According to r²SCAN, an N DB with two Si back bonds and one Ga back bond near the Si3N4/Al0.25Ga0.75N interfaces on the polar faces (1.4 Å into the amorphous Si3N4 from interface 1, the metal face, (0001), of Al0.25Ga0.75N against Si3N4, total charge +1, reaction: N-H + H on an anion → bare N + H2) (remark: one path at one site in one model; a lower spin state wasn't relaxed; not checked against measurements) has a forward barrier of 4.49 eV.